Simulation summary

[r²SCAN] titanium(III) nitride (Fm-3m, #225), tungsten interstitial defect (remark: not checked against measurements): solution energy of W relative to bulk W = 11.76 eV
[RPBE on rescaled r2SCAN geometries] nickel monoaluminide (Pm-3m, #221), nitrogen trapped by the nickel vacancy, N coordinated by 1 Ni and 4 Al, vacancy formation energy included, N from NH₃ releasing H₂, removed Ni referenced to elemental Ni (remark: not checked against measurements): heat of solution without zero-point correction = 2.77 eV, E_sol incl. r2SCAN ZPE = 2.37 eV